First-principles data

Task: estimate the ωB97M-V//ωB97X-D3(BJ) result for gaseous Cr(PF3)2 (name: bis(trifluorophosphine)chromium).
Answer: Cr 3d component of the MO emptied upon vertical ionization 35 %, P 3p component of the MO emptied upon vertical ionization 30 %, Cr 4s component of the MO emptied upon vertical ionization 13 %, F 2p component of the MO emptied upon vertical ionization 10 %, vacated-MO fraction outside the free atoms' occupied AO shells (vertical ionization) 10 % and root-mean-square radius of the orbital emptied on vertical ionisation 1.9 angstrom